r2SCAN run on moganite (silicon(IV) oxide), (001) surface, 13.7 Å film finished: surface energy = 2.38 J/m^2; vs lab value: SiO2 (phase not stated): mean surface energy 0.2577 J/m² (powder, filler surface in air, sum of dispersion and polar components, gravimetric wetting measurement)
PET-OMat-S (machine-learned potential) run on ordered Sn0.125Ge0.25Si0.625 in #38 finished: polycrystalline shear modulus in the Voigt-Reuss-Hill approximation = 46.08 GPa, E_VRH = 113.3 GPa, mixing energy relative to Ge3Si5 and Sn3Si5 in the Amm2 structure = 8.275 meV atom⁻¹, Poisson's ratio (Hill) = 0.229, HV (empirical estimate) = 6.957 GPa, polycrystalline P-wave velocity = 5.986 km/s
vdW-DF-cx run on ordered ZrAs1.25P0.75 in #6 finished: density of electronic states g(E) within roughly 0.4 eV on either side of the Fermi level = 0.184 states/eV per atom
PET-OMat-S+D3(BJ) (machine-learned potential) run on AlIn3Ga2Se4S2 in #8 finished: bulk elastic modulus = 28 GPa
PET-OMat-S (machine-learned potential) run on θ-CuGa2 in #123, (001) surface, 5.8 Å film finished: surface energy = 0.76 J/m^2
LDA run on rutile titanium(IV) oxide in #136, In replacing Ti, 25% In (remark: doubtful: the moment doesn't fit the electron count, so bands are partly filled on this k-mesh) finished: calculated largest energy gap near the Fermi level = 1.927 eV, calculated gap between the highest occupied and lowest unoccupied levels = 0.000 eV; vs lab value: undoped TiO2 (rutile, P42/mnm): band gap 3.05 eV (crystalline)
PBEsol run on Sn3GeSi2N8 in #6, Ga replacing Sn (site 3 of 3), 1 in 6 finished: cell length a = 7.897 Å, b = 3.159 Å, unit-cell parameter c = 7.981 Å, average bond length at the dopant site (4 nearest neighbors) = 1.909 Å, lattice volume change on a per-atom basis = -2.571 %
PBE run on SiGe in Amm2, neutral Si-on-Ge antisite (next to 1 Ge and 3 Si), under -1.2% of biaxial strain in the (100) plane ({110} on the underlying cubic axes), 32-atom cell finished: calculated largest energy gap near the Fermi level = 0.385 eV, calculated gap between the highest occupied and lowest unoccupied levels = 0.385 eV; vs lab value: Si0.5Ge0.5 (alloy, amorphous): optical gap 1.45 eV (film, hydrogenated a-Si,Ge:H, about 50 at.% Ge, glow discharge, Tauc plot)
r2SCAN run on cubic perovskite barium zirconium oxide, neutral Zr vacancy, 40-atom cell (remark: doubtful: the moment doesn't fit the electron count, so bands are partly filled on this k-mesh) finished: total magnetic moment per cell = 3.331 μB, max. atomic spin moment ms = 0.444 μB
SevenNet-0 (machine-learned potential) run on YScTaNbO8 in #3 finished: ΘD (elastic) = 412.2 K
AM05 run on HfTaNb2N4 in #156, neutral Ta on the Hf site, 32-atom cell finished: density of electronic states g(E) within roughly 0.4 eV on either side of the Fermi level = 0.255 states/eV per atom
PBE run on cobalt monotelluride in #194, (11-20) surface, 3.9 Å film finished: density of electronic states g(E) within roughly 0.4 eV on either side of the Fermi level = 0.878 states/eV per atom